DFT results

Q: What does DFT-r2SCAN give for ullmannite nickel antimonide sulfide?
A: The interband ε2 at 0.5 eV is 80, the interband ε2 at 0.75 eV is 24, the interband ε2 at 1 eV is 17, the interband ε2 at 1.25 eV is 27, the interband ε2 at 1.5 eV is 21 and the interband ε2 at 2 eV is 16.

Q: What does r²SCAN+rVV10 shifted to the HSE06 gap give for AgAuS in P2₁/m?
A: The refractive index at 589 nm for light polarized almost perpendicular to the bc plane is 2.99, the 589 nm refractive index for polarization 4° off the c-axis is 3.64 and the RI at 589 nm (along b) is 4.00.

Q: What does r²SCAN+U give for Cs₂RbUCl₆ in Pmmn?
A: The spin splitting between the valence band edges is 3.43 eV and the opposite-spin CBM relative to the overall CBM is 0.04 eV.

Task: estimate the r²SCAN+U result for Ca₂YWO₆ in P2₁/c.
Answer: EFG Vzz (W) 13.5 ×10²¹ V/m² and ηQ(W) 0.74

Q: What does r²SCAN+rVV10 give for Rb2USe3 in C2/m?
A: The V/N is 33.1 Å³ per atom.

Q: What does DFT-r2SCAN give for LiZr2Cd5 in I4/mmm?
A: The occupation n_4d per Zr atom is 3.5, the occupied Zr 4d band centre relative to EF is -1.41 eV, the occupation n_4d per Cd atom is 10 and the occupied Cd 4d band centre relative to EF is -9.10 eV.

Task: estimate the r²SCAN+U result for SrZnFe(PO₄)₂ in P-1.
Answer: calculated energy gap 3.19 eV

Task: estimate the DFT-r2SCAN result for CaNiCu in Cm.
Answer: average net Bader charge per Ca atom 1.33 e, average net Bader charge per Ni atom -0.73 e and average net Bader charge per Cu atom -0.60 e

Task: estimate the DFT-r2SCAN result for Y3PtAl3Sn2 in P-62m.
Answer: occupation n_4d per Y atom 2.2, occupied Y 4d band centre relative to EF -2.65 eV, occupation n_5d per Pt atom 8.9, occupied Pt 5d band centre relative to EF -4.37 eV, occupation n_3p per Al atom 2.2 and occupied Al 3p band centre relative to EF -3.75 eV

Q: What does DFT-r2SCAN give for Sr₂Rh₅InSi₂ in P4/mbm?
A: The nearest-neighbour bond length d(Rh–Si) is 2.38 Å, the nearest-neighbour bond length d(Rh–In) is 2.90 Å and the nearest-neighbour bond length d(Sr–Si) is 2.94 Å.

Q: What does DFT-r2SCAN give for Ca₁₂Au₆Al in Im-3?
A: The interband ε2 at 3 eV is 5.2 and the interband ε2 at 5 eV is 3.4.

Task: estimate the DFT-HSE06 result for AgPdBr₄ in C2/c.
Answer: max abs(m) in Pd atomic spheres 0.53 Bohr magnetons and max abs(m) in Br atomic spheres 0.15 Bohr magnetons

Q: What does r²SCAN+rVV10 give for Rb₃HgCl₅ in I4/mcm?
A: The occupation n_4p per Rb atom is 6.0, the barycentre of the filled part of the Rb 4p band referenced to the valence band edge Ev is -9.03 eV, the occupation n_5d per Hg atom is 10, the barycentre of the filled part of the Hg 5d band referenced to the valence band edge Ev is -5.72 eV, the occupation n_3p per Cl atom is 5.7 and the barycentre of the filled part of the Cl 3p band referenced to the valence band edge Ev is -1.43 eV.

Q: What does DFT-r2SCAN give for Y₃Mg₃Ir₂Pd in P-62m (remark: metallic, and in good metals electrons carry most of the heat)?
A: The K/G is 2.71, the P-wave velocity VP is 4.30 km s⁻¹, the speed of sound (transverse waves) is 2.14 km s⁻¹, the mean sound speed is 2.40 km s⁻¹, the Debye temperature TD is 260 K and the glass limit of κ_lat is 0.63 W/(m·K).

Task: estimate the DFT-r2SCAN result for La4AuGe in Pnma.
Answer: germanium site moment -0.05 Bohr magnetons

Task: estimate the DFT-r2SCAN result for Co₂AuSi₄ in R-3m (remark: metallic, and in good metals electrons carry most of the heat).
Answer: K/G 3.21, P-wave velocity VP 5.59 km s⁻¹, speed of sound (transverse waves) 2.62 km s⁻¹, mean sound speed 2.95 km s⁻¹, Debye temperature TD 367 K and glass limit of κ_lat 1.0 W/(m·K)

Q: What does DFT-r2SCAN give for KZn2(BO3)Cl2 in R32?
A: The electron effective mass m* is 0.51 m0.

Q: What does r²SCAN+rVV10 give for C₁₄H₁₃BN₆ORuS in P-1?
A: The occupation n_2p per O atom is 4.5, the barycentre of the filled part of the O 2p band referenced to the valence band edge Ev is -6.59 eV, the occupation n_2p per N atom is 3.3, the barycentre of the filled part of the N 2p band referenced to the valence band edge Ev is -6.02 eV, the occupation n_1s per H atom is 0.7 and the barycentre of the filled part of the H 1s band referenced to the valence band edge Ev is -7.09 eV.

Q: What does DFT-r2SCAN give for Tl2Ba3SrCu2HgO10 in I4mm?
A: The nearest-neighbour bond length d(Cu–O) is 1.93 Å, the nearest-neighbour bond length d(Hg–O) is 1.97 Å, the nearest-neighbour bond length d(Tl–O) is 2.00 Å, the nearest-neighbour bond length d(Sr–O) is 2.56 Å and the nearest-neighbour bond length d(Ba–O) is 2.70 Å.

Q: What does r²SCAN+rVV10 give for C22H20CuN4O6 in P-1?
A: The elastic constant C24 is -1.6 GPa, the elastic constant C25 is -0.5 GPa, the elastic constant C26 is -26.1 GPa, the elastic constant C34 is -0.1 GPa, the elastic constant C35 is 8.2 GPa and the elastic constant C36 is 2.3 GPa.

Task: estimate the DFT-r2SCAN result for Sr₂P₂TeO₉ in P-1.
Answer: average net Bader charge per Sr atom 1.71 e, average net Bader charge per P atom 3.86 e, average net Bader charge per Te atom 2.49 e and average net Bader charge per O atom -1.51 e

Task: estimate the DFT-r2SCAN result for Sr2Cu3In in Fmmm.
Answer: occupation n_3d per Cu atom 9.8, occupied Cu 3d band centre relative to EF -2.83 eV, occupation n_5s per In atom 1.6, occupied In 5s band centre relative to EF -5.52 eV, occupation n_5p per In atom 3.0 and occupied In 5p band centre relative to EF -1.70 eV

Task: estimate the DFT-r2SCAN result for MoNi9Zn2 in P4/mmm.
Answer: partial DOS of Mo 4d states at EF per eV and Mo atom 0.59, partial DOS of Ni 3d states at EF per eV and Ni atom 0.53 and partial DOS of Zn 3d states at EF per eV and Zn atom 0.010

Q: What does r²SCAN+rVV10 give for ruthenium tribromide in Pmmn?
A: The elastic constant C11 is 101 GPa, the elastic constant C12 is 7.0 GPa, the elastic constant C13 is 6.8 GPa, the elastic constant C22 is 28.1 GPa, the elastic constant C23 is 7.4 GPa and the elastic constant C33 is 27.7 GPa.

Task: estimate the DFT-r2SCAN result for NaLuCr₂O₈ in I-4m2.
Answer: ΔE(VB1–VB2) 0.07 eV

Q: What does DFT-r2SCAN give for Hg₃(PO₄)Cl in P2₁3?
A: The ΔEf is -1.27 eV atom⁻¹.

Q: What does DFT-r2SCAN give for Ag2InGa2 in P63/mmc?
A: The EFG Vzz (Ag) is -5.98 ×10²¹ V/m², the ηQ(Ag) is 0.00, the EFG Vzz (In) is 8.27 ×10²¹ V/m², the ηQ(In) is 0.00, the In quadrupolar coupling magnitude is 154 MHz and the highest ν_NQR(In) is 25.7 MHz.

Task: estimate the r²SCAN+rVV10 result for La₄SnSbTe₂ in P2/m.
Answer: occupation n_5p per Sn atom 3.0, occupied Sn 5p band centre relative to EF -1.30 eV, occupation n_5s per Sb atom 1.5, occupied Sb 5s band centre relative to EF -9.17 eV, occupation n_5p per Sb atom 3.7 and occupied Sb 5p band centre relative to EF -2.31 eV

Q: What does DFT-r2SCAN give for NaMg2NpO6 in R3?
A: The nearest-neighbour bond length d(Np–O) is 2.00 Å, the nearest-neighbour bond length d(Mg–O) is 2.04 Å and the nearest-neighbour bond length d(Na–O) is 2.27 Å.

Task: estimate the DFT-r2SCAN result for SrCuP₂O₇ in P2₁/c.
Answer: n-type DOS effective mass 21 m0, effective conduction band density of states (300 K) 2.5e+21 cm⁻³, gap to the next-higher conduction band in the same spin channel 0.04 eV, hole effective mass mh* 6.0 m0, hole density-of-states effective mass 7.6 m0 and Nv at 300 K 5.3e+20 cm⁻³

Q: What does r²SCAN+rVV10 give for Na₂SrHgSb₂ in Pmc2₁?
A: The ΔEf is -0.71 eV atom⁻¹.

Task: estimate the DFT-r2SCAN result for CeYCu₂Si₂ in P-3m1.
Answer: interband ε2 at 0.5 eV 18, interband ε2 at 0.75 eV 20, interband ε2 at 1 eV 39, interband ε2 at 1.25 eV 33, interband ε2 at 1.5 eV 28 and interband ε2 at 2 eV 15